crystal & symmetry & case & method & remark & result \\
\hline
In7GaSe4S4 & P1, no. 1 & - & HSE06+D3(BJ) & - & calculated largest E_g near the Fermi energy 1.092 eV; calculated occupied-unoccupied gap 1.092 eV \\
PbFe2HfO6 & Amm2, no. 38 & neutral O_i defect, 30 atoms per supercell, pure elements as reference & HSE06 & not the ground state; doubtful: it includes the strain energy of another functional's geometry & energy of formation 0.76 eV \\
Ta2V2GeSi & P4mm, no. 99 & Zr_Ta defect (next to 4 Ge and 1 Si), 1 in every 8 substituted & PBEsol & - & electronic density of states near the Fermi level (within about 0.4 eV) 0.536 states/eV per atom \\
CuInSiTe4 & I-4, no. 82 & Mn_Cu defect, 1 in every 5 substituted & GAM & doubtful: the moment doesn't fit the electron count, so bands are partly filled on this k-mesh & calculated largest E_g near the Fermi energy 1.059 eV; calculated occupied-unoccupied gap 0.000 eV \\
ZrNi2Si2 & I4/mmm, no. 139 & Ti_Zr defect, 1 in every 5 substituted & r2SCAN & - & length of lattice vector a 3.722 angstrom; lattice parameter c 9.681 angstrom; average distance from the dopant site to its 16 nearest neighbors 2.955 angstrom; volumetric strain based on volume per atom -1.090 % \\
Ca3Pd2In3Ge & P-62m, no. 189 & - & PBEsol & without LO-TO splitting & highest optical phonon frequency at Γ 196 1/cm \\
Ti2V3Si4(010) surface & P21/c, no. 14 & film thickness 6.4 Å & LDA & - & E_vac − E_F 4.08 eV \\
Li3VOF5 & P1 & Sc substituting for V, 1 in 4 & DD-RSH-CAM & doubtful & calculated largest E_g near the Fermi energy 5.317 eV \\